Computed values

1. Ru$_3$PtPdSi$_5$ (P4mm, tetragonal): MACE-MPA-0 (machine-learned potential) formation energy -0.5 eV/atom
2. HfTiW$_4$ (F$\bar{4}$3m, cubic): SevenNet-l3i5 (machine-learned potential) formation energy -0.1 eV/atom
3. Ba3P4 (Fdd2): DFT (PBEsol) formation energy -1.0 eV/atom
4. La$_2$RuAlO$_6$ (P4/mmm, tetragonal): RPBE (remark: doubtful: it includes the strain energy of another functional's geometry) formation energy -2.5 eV/atom